TiIrSn in #8 / r2SCAN / shear modulus: 68.8 GPa / Young's modulus: 180 GPa / ν: 0.31 / ρ_calc: 10.6 g/cm3 / K: 151 GPa / universal anisotropy index A^U: 0.23
ordered PtIn0.5Al0.5 in #194 / r2SCAN / shear modulus: 56.9 GPa / Young's modulus: 153 GPa / ν: 0.34 / ρ_calc: 12.9 g/cm3 / K: 157 GPa / universal anisotropy index A^U: 0.50
BaThBr6 in #51 / r2SCAN+rVV10 / shear modulus: 11.7 GPa / Young's modulus: 30.9 GPa / ν: 0.33 / ρ_calc: 5.68 g/cm3 / K: 27.8 GPa / universal anisotropy index A^U: 2.2
ScMn6Ga6 in #44 / r2SCAN / shear modulus: 64.2 GPa / Young's modulus: 154 GPa / ν: 0.20 / ρ_calc: 6.66 g/cm3 / K: 84.3 GPa / universal anisotropy index A^U: 0.11
Y4Ni3RuSi4 in P-4m2 / r2SCAN / shear modulus: 57.3 GPa / Young's modulus: 145 GPa / ν: 0.26 / ρ_calc: 5.75 g/cm3 / K: 99.2 GPa / universal anisotropy index A^U: 1.0
Bi2NiMnO6 (bismuth nickel manganese oxide) in #15 / r2SCAN+U / shear modulus: 71.1 GPa / Young's modulus: 182 GPa / ν: 0.28 / ρ_calc: 8.87 g/cm3 / K: 135 GPa / universal anisotropy index A^U: 0.10
ErMn2Ge2 in #139 / r2SCAN / shear modulus: 49.2 GPa / Young's modulus: 124 GPa / ν: 0.26 / ρ_calc: 7.91 g/cm3 / K: 87.0 GPa / universal anisotropy index A^U: 0.01
AgCuSe2 in #12 / r2SCAN / shear modulus: 11.1 GPa / Young's modulus: 30.4 GPa / ν: 0.37 / ρ_calc: 6.61 g/cm3 / K: 34.9 GPa / universal anisotropy index A^U: 7.3